First-principles data

- monoclinic Ge2O6Ti(001) surface (space group C2/c, monoclinic), 10.5 Å film: DFT-PBEsol (remark: doubtful: the result may have an error that comes from the set-up or the analysis) ionization energy 7.4 eV
- monoclinic ordered Al0.5Ga0.5B2N3 (space group Pm, monoclinic): HSE03 calculated widest gap near the Fermi level 3.881 eV, calculated gap between filled and empty levels 3.881 eV
- monoclinic STeW (space group Pm, monoclinic), two-dimensional structure, 1 layer: optB88-vdW cleavage energy 0.3 J/m2
- Ta (space group Im-3m): DFT (LDA) density of states within about 0.2 eV of the Fermi level 1.375 states/eV per atom, mean Fermi velocity 5.854 10⁵ m/s
- rhombohedral CrFeO3 (space group R32, rhombohedral), neutral iron-site vacancy, 40-atom cell: DFT-PBEsol calculated gap between filled and empty levels 0.000 eV
- GaAlN2 (space group P3m1), (11-20) surface, 4.7 Å film: PBE+D3(BJ) ionization energy 5.5 eV
- rhombohedral Al2NbRu4Ti(10-10) surface (space group R-3m, rhombohedral), 3.7 Å film: DFT-PBEsol work function 4.3 eV
- rhombohedral Ge2Hf2NiPt (space group R3m, rhombohedral): SevenNet-0 (machine-learned potential) bulk modulus 140 GPa
- rhombohedral CGePb2(11-20) surface (space group R3m, rhombohedral), 4.0 Å film: DFT-PBEsol ionization energy 4.5 eV
- wurtzite AgBr(11-20) surface (space group P63mc, hexagonal), 13.1 Å film: DFT (LDA) ionization energy 6.3 eV; vs lab value: AgBr (Fm-3m): ionisation energy 6 eV (photoemission threshold)
- PdSe2 (space group Pa-3), Cu substituting for Pd, 1 in 8: WC (remark: doubtful: it includes the strain energy of another functional's geometry) substitution energy 0.6 eV
- rhombohedral CoRh(10-11) surface (space group R-3m, rhombohedral), 4.5 Å film: DFT-PBE density of states within about 0.2 eV of the Fermi level 1.290 states/eV per atom, spin polarisation near the Fermi level -17.02 %, largest spin moment on one atom 1.847 μB